First-principles data

Within DFT (r2SCAN), cobalt platinum phosphide (CoPt$_5$P) (No. 123) is found to have a rigidity modulus of 82.9 GPa, a modulus of elasticity of 223 GPa, a Poisson's ratio σ of 0.34, a density of 17 g/cm³, a bulk modulus (K) of 236 GPa and a universal anisotropy index A^U of 0.61.
Within DFT (r2SCAN), scandium iron nickel carbide (Sc$_2$FeNiC) (No. 123) is found to have a real dielectric function ε$_1$(633 nm) of 3.3 and an ε$_2$ at 633 nm of 15.
NaHI$_2$ (No. 62) was studied in r²SCAN+rVV10, where its average Bader volume of Na equals 10.1 Å3, its average Bader volume of H equals 5.5 Å3 and its average Bader volume of I equals 53.4 Å3.
Al$_2$TeSe$_4$ (No. 87) was studied in hybrid DFT (HSE06), where its theoretical bandgap equals 2.19 eV.
scandium zirconium oxide (Sc$_2$ZrO) (No. 65) was studied in DFT (r2SCAN), where its volume per atom equals 17.6 A^3/atom.
tantalum manganese iron germanide (TaMnFeGe) (No. 216) was studied in hybrid DFT (HSE06), where its theoretical smallest direct band-gap energy E$_g$,dir equals 1.98 eV, its theoretical band gap including spin-orbit coupling equals 1.20 eV and its theoretical E$_g$^dir (with SOC) equals 1.89 eV.
Within r²SCAN+rVV10 shifted to the HSE06 gap, VO(PO4) (P4/nmm) is found to have a n(E ⊥ c) at 589 nm of 2.16 and a n$_c$(589 nm) of 2.05.
Within DFT (r2SCAN), SrNi2Cu (R3m) is found to have an electric field gradient (EFG) V$_{zz}$ at strontium nuclei of -9.26 ×10²¹ V/m², an EFG asymmetry (Sr) of 0.00, a Sr quadrupolar coupling magnitude of 68.3 MHz, a highest pure quadrupole resonance frequency of strontium of 11.4 MHz, an electric field gradient (EFG) V$_{zz}$ at copper nuclei of 5.84 ×10²¹ V/m² and an EFG asymmetry (Cu) of 0.00.